Calculations on NH3F8 (R3m) with optB86b-vdW yield a magnetization M of 0.00 Bohr magnetons per atom.
With rev-vdW-DF2, we obtain for ordered InSb0.5P0.5 (R3m, #160) a mean atomic volume of 30.7 Å^3/atom.
With DFT-HSE06, we obtain for Rb2Hg3Sn2F12 (C2/m) a calculated bandgap of 3.32 eV.
With DD-r2SCANH with spin-orbit coupling, we obtain for RbCaSb (P4/nmm, #129) a DD-r²SCANH Eg(min. direct) − Eg(fundamental) of 0.05 eV.